## MgS2 in R-3m, (11-20) face, d_slab = 5.9 Å
DFT-LDA results
E_vac − E_VBM: 4.79 eV

## Sc3CoZn2 in P4/mmm, neutral Sc vacancy defect (next to 4 Co, 6 Sc and 4 Zn), supercell size: 24 atoms
BEEF-vdW results
remark: doubtful
total magnetization of the cell: 1.093 Bohr magnetons

## Sc12Ga2AlZn in Imm2
GGA-PBEsol results
density of states within about 0.4 eV of the Fermi energy: 1.338 states/eV per atom
formation energy referenced to the P-6m2 phases of Sc6GaAl and Sc6GaZn: 0.255 meV per atom

## Rh2Co4Pt in R3m, (11-20) face, d_slab = 6.5 Å
r2SCAN meta-GGA results
magnetization M: 1.44 Bohr magnetons per atom